Simulation summary

r²SCAN+SOC run on Li3CaP2 [Immm] finished: spin splitting of the valence band = 0.00 meV, α (VB spin splitting) = 0.00 eV Å, spin splitting of the conduction band = 0.00 meV, conduction-band spin-splitting coefficient α = 0.00 eV Å
r²SCAN+SOC run on Rb2MgHf2Se6 [C2/m, no. 12] finished: spin splitting of the valence band = 0.00 meV, α (VB spin splitting) = 0.00 eV Å, spin splitting of the conduction band = 0.00 meV, conduction-band spin-splitting coefficient α = 0.00 eV Å
r²SCAN+SOC run on C13H20BrNO2 [P-1, no. 2] finished: spin splitting of the valence band = 0.00 meV, α (VB spin splitting) = 0.00 eV Å, spin splitting of the conduction band = 0.00 meV, conduction-band spin-splitting coefficient α = 0.00 eV Å
r²SCAN+SOC run on KCd(OCN)3 [Pnma] finished: spin splitting of the valence band = 0.00 meV, α (VB spin splitting) = 0.00 eV Å, spin splitting of the conduction band = 0.00 meV, conduction-band spin-splitting coefficient α = 0.00 eV Å